First-principles data

- BaSnBi [Cmcm]: r²SCAN+rVV10 absorptive part of the interband relative permittivity at 3 eV 13, absorptive part of the interband relative permittivity at 5 eV 5.0